crystal & space group & case & functional & remark & result \\
\hline
PdTe & R-3m & neutral Te vacancy, 28-atom cell, Te-rich & HSE06 & doubtful: it includes the strain energy of another functional's geometry & formation enthalpy 1.18 eV \\
rocksalt CeO(001) & - & film 9.8 angstroms in thickness & r2SCAN & - & mean nearest-neighbour (NN) spacing 2.436 Å; extent of the slab's atomic coordinates along the surface normal 7.576 Å; separation of the closest pair of atoms 2.386 Å \\